{"compound": "bare θ-TaN(0001), ending in Ta", "system": "surface Ta atom (bonded to 3 N, and to 2 O and C of the adsorbate; 0.1 Å above the adsorbate-free surface's top heavy atom) beside reacted HCOOH (split into CH2O (on Ta) and O (on Ta)), coverage 1.12 per nm²", "method": "PBEsol ΔSCF on r2SCAN+rVV10 geometries", "remark": "its lab check passed, but had no case like this; the surface is metastable, as it has a lower form; other products may be lower", "core-level Ta 4f7/2 binding-energy shift (relative to the substrate's own line) [eV]": -0.10}